Calculations on a Nb atom occupying a Hf lattice site complexed with an O vacancy (Nb_Hf–V_O) in m-hafnium(IV) oxide (on the O site with 4 Hf neighbours at a mean 2.20 Å, net spin 1 μB at charge -2 and 2 μB at charge -3, in a metastable form at charge -3) with HISS (remark: such barriers missed their lab check, and real ones can be far lower) yield a classical barrier to electron trapping by the defect in charge state -2, from configuration-coordinate curves of 0.19 eV.